When Ge$_2$VSbTe$_5$ (P3m1) (biaxial ε$_∥$ = -0.8%, (0001) plane) is calculated with r2SCAN, the near-Fermi-level density of states (DOS, window half-width ≈ 0.2 eV) is 0.391 states/eV per atom, the spin polarisation near the Fermi level is 85.22 % and the largest single-site spin moment (m$_{max}$) is 2.309 μ_B. When ordered ZnS$_{0.5}$Se$_{0.5}$ (P3m1) is calculated with PBE+D3(BJ), the harmonic mean of the directional hole effective masses is 0.344 m_0.